BaTiO3 (space group P4mm), tetragonal perovskite structure, in tension along [110], other stresses relaxed | r2SCAN (remark: in r2SCAN the structure is unstable, or nearly so, even before it's strained) | d_min(Ba–O) at peak stress (neighbor pairs of the unstrained lattice): 2.86 Å | maximum Ba–O bond length at peak stress (bonds as defined in the unstrained crystal): 4.00 Å | d_min(Ti–O) at peak stress (neighbor pairs of the unstrained lattice): 1.87 Å | maximum Ti–O bond length at peak stress (bonds as defined in the unstrained crystal): 2.46 Å